First-principles data

PBEsol gives a ZnBaO₂(10-10) slab (#152) (17.0 Å thick film) an avg. NN distance rNN of 2.083 angstrom, a film thickness measured between the outermost atomic centers of 16.18 angstrom and a shortest interatomic contact of 1.839 angstrom.